Calculated properties

| formula | symmetry | case | theory | remark | energy of formation [eV per atom] |
|---|---|---|---|---|---|
| CaIr2RhAl4 | R-3m | - | r2SCAN+SOC | doubtful: it includes the strain energy of another functional's geometry | -0.87 |
| Ti5Pt | Cmmm | - | MS-B86bl | doubtful: it includes the strain energy of another functional's geometry | -0.37 |
| CaTlSbCl6 | P312 | - | HSE | - | -1.49 |
| TiCo2P2 | P-3m1 | - | HSE | doubtful: it includes the strain energy of another functional's geometry | -0.66 |
| ScHfP2 | I41/amd | - | GGA-PBEsol | - | -1.48 |
| ordered Cd0.75Zn0.25S0.75Se0.25 | Cm | - | SevenNet-l3i5+D3(BJ) (machine-learned potential) | - | -0.67 |
| Ba7Sr4Ca | P-3m1 | - | PET-MAD-S 1.6 (machine-learned potential) | - | 0.01 |
| Ni5Ga2Sb | I4/mmm | - | SevenNet-0 (machine-learned potential) | - | -0.29 |
| RuRhAl2 | Fm-3m | - | HSE | doubtful: it includes the strain energy of another functional's geometry | -1.17 |
| Sc2CoGa | Fm-3m | - | HSE | not the ground state; doubtful: it includes the strain energy of another functional's geometry | -0.63 |
| FeCo3Ni12 | Amm2 | - | SevenNet-0 (machine-learned potential) | - | 0.02 |
| AuBi2F12 | P-1 | sheet, 1 layer | rVV10 | - | -1.66 |